Calculated properties

When tetragonal Cu2Sc2Ba3O5S2 in I4/mmm, No. 139 is calculated with GGA-PBEsol, the electron effective mass m* is 0.46 m_e.

We ran GGA-PBEsol on orthorhombic Ba3SrAsBiO in Imm2, No. 44 and found that its electron effective mass m* is 0.16 m_e.